* C36 ThMg2: DFT-r2SCAN mean Bader charge (Th) -0.40 e
* TlGeBr3 (No. 62): r2SCAN+rVV10 mean Bader charge (Tl) 0.71 e, mean Bader charge (Ge) 1.00 e, mean Bader charge (Br) -0.57 e
* Ba2La3S6 (No. 12): r2SCAN+rVV10 mean Bader charge (Ba) 1.42 e, mean Bader charge (La) 1.85 e, mean Bader charge (S) -1.40 e
* Ca2Zn4InGe3 (P-4m2): DFT-r2SCAN mean Bader charge (Ca) 1.42 e, mean Bader charge (Zn) -0.01 e, mean Bader charge (In) -0.10 e, mean Bader charge (Ge) -0.90 e
* La4PdCu3 (No. 25): DFT-r2SCAN mean Bader charge (La) 1.20 e, mean Bader charge (Pd) -1.46 e, mean Bader charge (Cu) -1.11 e
* Zr4Nb2Au3C3 (No. 15): DFT-r2SCAN mean Bader charge (Zr) 1.77 e, mean Bader charge (Nb) 1.42 e, mean Bader charge (Au) -1.25 e, mean Bader charge (C) -2.05 e
* CrVO2Cl2 (Pmm2): r2SCAN+U+rVV10 mean Bader charge (Cr) 1.80 e, mean Bader charge (V) 1.90 e, mean Bader charge (O) -1.25 e, mean Bader charge (Cl) -0.60 e
* Li2SrTiO4 (P3121): DFT-r2SCAN mean Bader charge (Li) 0.89 e, mean Bader charge (Sr) 1.61 e, mean Bader charge (Ti) 2.18 e, mean Bader charge (O) -1.39 e
* Sc4AuAl3 (P4/mmm): DFT-r2SCAN mean Bader charge (Sc) 1.39 e, mean Bader charge (Au) -1.82 e, mean Bader charge (Al) -1.25 e
* Hf(SeO3)2 (R3): r2SCAN+rVV10 mean Bader charge (Hf) 2.80 e, mean Bader charge (Se) 2.14 e, mean Bader charge (O) -1.18 e
* Y2IrSi (No. 11): DFT-r2SCAN mean Bader charge (Y) 1.65 e, mean Bader charge (Ir) -2.34 e, mean Bader charge (Si) -0.96 e
* CaPtAuIn2 (No. 129): DFT-r2SCAN mean Bader charge (Ca) 1.47 e, mean Bader charge (Pt) -1.55 e, mean Bader charge (Au) -0.79 e, mean Bader charge (In) 0.44 e
* Cs3OsF7 (No. 127): DFT-r2SCAN mean Bader charge (Cs) 0.93 e, mean Bader charge (Os) 2.32 e, mean Bader charge (F) -0.73 e
* Ba2AgInTe5 (No. 36): r2SCAN+rVV10 mean Bader charge (Ag) 0.08 e, mean Bader charge (Ba) 1.41 e, mean Bader charge (In) 0.82 e, mean Bader charge (Te) -0.75 e
* Sc2Mg3AgAu2 (No. 115): DFT-r2SCAN mean Bader charge (Sc) 1.50 e, mean Bader charge (Mg) 1.38 e, mean Bader charge (Ag) -1.19 e, mean Bader charge (Au) -2.99 e
* C26H16N4O4 (P-1): r2SCAN+rVV10 mean Bader charge (C) 0.33 e, mean Bader charge (H) 0.08 e, mean Bader charge (O) -1.21 e, mean Bader charge (N) -1.28 e
* KNa2Bi (No. 225): r2SCAN+rVV10 mean Bader charge (K) 0.68 e, mean Bader charge (Na) 0.77 e, mean Bader charge (Bi) -2.22 e
* Pd12In3Bi (No. 123): DFT-r2SCAN mean Bader charge (Pd) -0.27 e, mean Bader charge (In) 0.85 e, mean Bader charge (Bi) 0.72 e
* Fr3AuSn4 (No. 59): DFT-r2SCAN mean Bader charge (Fr) 0.73 e, mean Bader charge (Au) -0.85 e, mean Bader charge (Sn) -0.33 e
* Ca3Bi2Te6 (R-3m): r2SCAN+rVV10 mean Bader charge (Ca) 1.47 e, mean Bader charge (Bi) 0.83 e, mean Bader charge (Te) -1.01 e
* La2PdZn3 (No. 25): DFT-r2SCAN mean Bader charge (La) 1.43 e, mean Bader charge (Pd) -1.17 e, mean Bader charge (Zn) -0.56 e
* C10H12N4O5 (No. 2): r2SCAN+rVV10 mean Bader charge (C) 0.74 e, mean Bader charge (H) 0.36 e, mean Bader charge (O) -1.27 e, mean Bader charge (N) -1.36 e
* Sc(Se2O6)(SeO3) (No. 9): DFT-r2SCAN mean Bader charge (Sc) 2.21 e, mean Bader charge (Se) 2.51 e, mean Bader charge (O) -1.08 e
* Hf2Pt3Ag (P4mm): DFT-r2SCAN mean Bader charge (Hf) 1.90 e, mean Bader charge (Pt) -1.14 e, mean Bader charge (Ag) -0.37 e